Computed values

| compound | symmetry | theory | remark | excess enthalpy over a mechanical mixture of P-3m1 Cu2InGaO4 and P-3m1 Li2InGaO4 [meV per atom] |
|---|---|---|---|---|
| trigonal LiCuInGaO4 | P3m1, no. 156 | PBE+D3 | doubtful: the cell and its end members may not have kept one structure | -0.059 |